r2SCAN+rVV10 predicts that BaCa4Te5 [R-3m] has a D_calc of 4.56 g/cm³, an E_compound − E_competing phases of 20 meV atom⁻¹ and an atomization energy per atom of 4.30 eV/atom.
DFT-r2SCAN gives the PbB2O4 (100) surface [P21/c] a γ_surf of 0.4 J m-2.
DFT-r2SCAN predicts that Co3Ni5 [P-6m2] has a calculated band-gap energy of 0.0 eV.
DFT-r2SCAN gives PdCuAu3 [Cm] a net spin moment of 0.0 μ_B/atom.
DFT-r2SCAN predicts that the Si3O6S (11-1) surface [P21] (remark: perhaps lowered by a distortion) has a γ_surf of 1.6 J m-2.
r2SCAN+rVV10 predicts that the Mg8InBi6 (0001) surface [R-3] has a γ_surf of 0.4 J m-2.
DFT-r2SCAN gives Li10Mg3Zn7N10 [P-4m2] a net spin moment of 0.0 μ_B/atom.
DFT-HSE06 gives Mg2RuH6 [Fm-3m] a calculated minimum vertical gap between the valence and conduction bands of 4.54 eV and a calculated energy gap including spin-orbit interaction of 4.47 eV.